- TlSe-type KInS2 [I4/mcm], using the TlInS2 cell parameters: r²SCAN lowest optical phonon at the zone centre (negative if imaginary) 72.73 cm⁻¹, mean electronic relative permittivity 4.451, long-wavelength refractive index (mean over directions) 2.110, birefringence (extraordinary less ordinary index) 0.286
- Zr3CN [R3c]: PET-OMat-S (machine-learned potential) lowest optical phonon at the zone centre (negative if imaginary) 146.7 cm⁻¹
- orthorhombic ordered Ge0.5Si0.5O2 [Cmmm]: GGA-PBEsol lowest optical phonon at the zone centre (negative if imaginary) 174.7 cm⁻¹
- orthorhombic PdNiSn8 [C222]: GGA-PBE lowest optical phonon at the zone centre (negative if imaginary) 43.35 cm⁻¹
- C11b tungsten disilicide, (100) biaxial strain, ε∥ = -1.5%, ε⊥ = 0: MACE-MPA-0 (machine-learned potential) lowest optical phonon at the zone centre (negative if imaginary) 259.1 cm⁻¹
- trigonal ordered AlAs0.5Sb0.5 [P3m1]: PET-MAD-S 1.6 (machine-learned potential) lowest optical phonon at the zone centre (negative if imaginary) 63.51 cm⁻¹
- In2AlGaP3As [Cm]: GGA-PBEsol lowest optical phonon at the zone centre (negative if imaginary) 48.30 cm⁻¹
- hexagonal Ta2NbN3 [P-6]: MACE-MPA-0 (machine-learned potential) lowest optical phonon at the zone centre (negative if imaginary) 80.83 cm⁻¹
- wurtzite gallium antimonide, under biaxial strain of +0.5% in the (0001) plane: PET-OMAD-S+D3(BJ) (machine-learned potential) lowest optical phonon at the zone centre (negative if imaginary) 36.74 cm⁻¹
- monoclinic In5Ga3Se5S3 [Pm]: SevenNet-0+D3(BJ) (machine-learned potential) lowest optical phonon at the zone centre (negative if imaginary) 16.71 cm⁻¹
- orthorhombic ordered W0.75Mo0.25O3 [Pmm2]: PET-OMat-S (machine-learned potential) lowest optical phonon at the zone centre (negative if imaginary) -73.92 cm⁻¹
- LiFeP [P4/nmm], -1.5% uniaxial strain along [001]: r²SCAN lowest optical phonon at the zone centre (negative if imaginary) 248.8 cm⁻¹
- orthorhombic SnGeSi2O8 [Pmmm]: rigid-ion Morse (force field) lowest optical phonon at the zone centre (negative if imaginary) -141.4 cm⁻¹
- cubic Co8CN [Fm-3m]: MACE-MPA-0 (machine-learned potential) lowest optical phonon at the zone centre (negative if imaginary) 47.88 cm⁻¹
- SnGeSe2 [Cm]: LDA lowest optical phonon at the zone centre (negative if imaginary) 34.98 cm⁻¹
- hexagonal ScNbB4 [P6/mmm]: WC lowest optical phonon at the zone centre (negative if imaginary) 246.6 cm⁻¹
- orthorhombic Sr2PdO3 [Immm], +2% axial strain in the [001] direction: PET-OMat-S+D3(BJ) (machine-learned potential) lowest optical phonon at the zone centre (negative if imaginary) -145.4 cm⁻¹
- TlInP2 [R3m], -1% biaxial strain in the (11-20) plane: MACE-MPA-0+D3(BJ) (machine-learned potential) lowest optical phonon at the zone centre (negative if imaginary) 39.06 cm⁻¹
- rhombohedral BTO [R3m], -1% axial strain in the [0001] direction: GGA-PBE lowest optical phonon at the zone centre (negative if imaginary) 157.5 cm⁻¹, mean electronic relative permittivity 5.607, long-wavelength refractive index (mean over directions) 2.368, birefringence (extraordinary less ordinary index) -0.143; vs lab value: unstrained BaTiO3 (P4mm): electronic permittivity 5.8 (from n squared), refractive index 2.4 (average), size of the birefringence 0.097 (single crystal, at 450 nm)
- orthorhombic HfWO5 [Pmma], under 2.5 GPa: PET-MAD-S 1.6 (machine-learned potential) lowest optical phonon at the zone centre (negative if imaginary) -243.1 cm⁻¹
- La3C2I [P-3m1]: PET-OMAD-S (machine-learned potential) lowest optical phonon at the zone centre (negative if imaginary) -85.49 cm⁻¹
- trigonal Cd2PI [P3m1], under biaxial strain of -0.8% in the (0001) plane: rev-vdW-DF2 lowest optical phonon at the zone centre (negative if imaginary) 29.15 cm⁻¹
- orthorhombic SnSi5 [Amm2]: GGA-PBE lowest optical phonon at the zone centre (negative if imaginary) 38.34 cm⁻¹
- trigonal Mo4S2Se3Te3 [P3m1]: PBE+D3(BJ) lowest optical phonon at the zone centre (negative if imaginary) 19.86 cm⁻¹
- orthorhombic HfNbO4 [P2_12_12]: PET-OMat-S (machine-learned potential) lowest optical phonon at the zone centre (negative if imaginary) 97.12 cm⁻¹
- Cd2SeTe [P3m1]: r²SCAN lowest optical phonon at the zone centre (negative if imaginary) 30.47 cm⁻¹
- VMn5Co4 [P4/mmm]: PET-OMat-S (machine-learned potential) lowest optical phonon at the zone centre (negative if imaginary) 75.57 cm⁻¹
- ordered GaTe0.5Se0.5, two-dimensional (2D) nanosheet: r²SCAN lowest optical phonon at the zone centre (negative if imaginary) 45.77 cm⁻¹
- monoclinic hafnium diselenide [P2_1/c], under biaxial strain of +2% in the (100) plane: GGA-PBE lowest optical phonon at the zone centre (negative if imaginary) 45.44 cm⁻¹
- hexagonal YAlN2 [P-6m2]: GGA-PBEsol lowest optical phonon at the zone centre (negative if imaginary) -350.6 cm⁻¹
- orthorhombic Ga2AlSb3 [Imm2], under 4.5 GPa: GGA-PBE lowest optical phonon at the zone centre (negative if imaginary) 51.98 cm⁻¹
- rhombohedral calcium titanium oxide [R3m]: GGA-PBE lowest optical phonon at the zone centre (negative if imaginary) 52.73 cm⁻¹